Crystal	Case	Method	Remark	Result
amorphous oxide of Ga and Zn in the atomic ratio 5:1	Ga atom (bonded to 4 O; 2.97 Å from the defect) at interstitial H (charge -1; as H on metal; nearest metals Ga at 1.6 Å, Zn at 1.9 Å, Ga at 3.0 Å, Ga at 3.2 Å and Ga at 3.2 Å)	LAK on r2SCAN geometries	such values missed their lab check; a learned potential made the glass; usually not the lowest form at this charge	quadrupole interaction constant C_Q of the ⁷¹Ga nucleus -11.6 MHz
amorphous In-Ga-Zn-O (In:Ga:Zn = 1:4:1)	Ga atom (bonded to 4 O; 3.94 Å from the defect) at an O vacancy holding one H (charge -1; as H on metal; the missing O was bonded to 3 Ga; nearest metals Ga at 1.7 Å, Ga at 1.7 Å, Ga at 1.7 Å, Ga at 3.5 Å and Ga at 3.7 Å)	DFT (r2SCAN)	such values missed their lab check; a learned potential made the glass; metals trap two of the electrons, and in HSE06 such forms are almost never as stable as charge +1; the sign means little, as η is near 1	quadrupole interaction constant C_Q of the ⁷¹Ga nucleus -14.5 MHz; asymmetry parameter η of the electric field gradient tensor 0.99
amorphous oxide of Ga and Zn in the atomic ratio 1:1	Ga atom (neighbours O at 1.81, 1.89 and 1.90 Å; H at 1.62 Å; nearest metal Zn at 3.05 Å; 1.62 Å from the defect) at an O vacancy holding one H (charge +1; as H on metal; the missing O was bonded to 2 Ga and 1 Zn; nearest metals Ga at 1.8 Å, Zn at 2.1 Å, Ga at 2.8 Å, Zn at 2.9 Å and Ga at 3.2 Å)	LAK on r2SCAN geometries	such values missed their lab check; a learned potential made the glass	quadrupole interaction constant C_Q of the ⁷¹Ga nucleus 14.8 MHz; asymmetry parameter η of the electric field gradient tensor 0.70
amorphous oxide of In and Ga in the atomic ratio 1:2	Ga atom (bonded to 4 O; 3.87 Å from the defect) at an O vacancy (charge 0; the missing O was bonded to 3 In and 1 Ga; nearest metals Ga at 1.8 Å, In at 2.0 Å, In at 2.0 Å, In at 2.8 Å and In at 3.6 Å)	HSE06 on r2SCAN geometries	such values missed their lab check; a learned potential made the glass	quadrupole interaction constant C_Q of the ⁷¹Ga nucleus -15.6 MHz
amorphous oxide of In and Ga in the atomic ratio 1:5	Ga atom (bonded to 5 O at 1.85 to 2.04 Å), defect-free, quenched sample 3	HSE06 on r2SCAN geometries	such values missed their lab check; a learned potential made the glass	quadrupole interaction constant C_Q of the ⁷¹Ga nucleus 12.5 MHz